Simulation summary

Calculations on BeCu2Se4Sn in I-4 with HSE06 yield a calculated least direct gap of 1.30 eV, a density of 5.45 g/cm³ and an energy above competing phases of -3 meV/atom.
Calculations on B4C7Re2W7 in Pmm2 with r2SCAN yield a calculated band gap of 0.00 eV.
Calculations on K3Pt2Te4Tl in C2 with r2SCAN+rVV10 yield a magnetic moment of 0.00 μB/atom.
Calculations on Hf5KN8Sc2 in R-3m with r2SCAN yield a shear modulus of 130 GPa and a Young's modulus of 319 GPa.
With r2SCAN, we obtain for AuBe4Cu in F-43m a density of 8.37 g/cm³, a cohesive energy of 3.93 eV/atom and a states at Fermi level of 0.127 per eV per atom.
Calculations on Ruddlesden-Popper Al2La2O7Sr with r2SCAN yield a calculated band gap of 3.31 eV.
With r2SCAN+rVV10, we obtain for BeCa2F4O4S in Amm2 a formation energy of -3.18 eV/atom.
With r2SCAN, we obtain for Al2Li2Mg2N6Sr3 in Cm a bulk modulus of 103 GPa.
Calculations on AgSe4Ta2 in Pmc21 with a learned potential, on slabs that it relaxed and DFT didn't yield a mean surface energy of the equilibrium shape, from slabs that a learned potential relaxed and DFT didn't of 0.77 J/m², a share of the equilibrium shape on its main form of face, from slabs that a learned potential relaxed and DFT didn't of 37 %, a flatness of the equilibrium shape, from slabs that a learned potential relaxed and DFT didn't of 1.54, an elongation of the equilibrium shape, from slabs that a learned potential relaxed and DFT didn't of 1.04 and a sphericity of the equilibrium shape, from slabs that a learned potential relaxed and DFT didn't of 0.89.
Calculations on the (112) surface of cobalt chromate in Cmcm (on: anion) with r2SCAN+U yield an adsorption energy of H on an anion of -0.74 eV.
Calculations on Hf3InPbB2N in R3m with r2SCAN yield a volume of 15.8 Å³/atom.
With r2SCAN, we obtain for Dy3NiPd in C2/m a volume of 23.1 Å³/atom.
Calculations on CdLu5O18Sc5Si in Pc with r2SCAN0 yield a magnetic moment of 0.00 μB/atom.
Calculations on B12Hg2Sc7 in P-3m1 with r2SCAN yield a magnetic moment of 0.00 μB/atom.
With r2SCAN, we obtain for F2Hf2N3Y2 in R-3m a volume of 13.2 Å³/atom.
Calculations on Na3Ni2O6Ta in C2/m with r2SCAN+U+rVV10 yield a calculated least direct gap of 4.03 eV.